We ran r2SCAN+rVV10 on the reaction GaMe3 → GaMe2* + Me* (dissociative adsorption) on bare m-HfO2(-111) (lateral cell size 1.31 nm²) (remark: the saddle may be that of another motion) and found that its ΔZPE‡ relative to the adsorbed pre-reaction complex is -0.03 eV and its ZPE correction to the TS energy (relative to separated reactants) is -0.02 eV.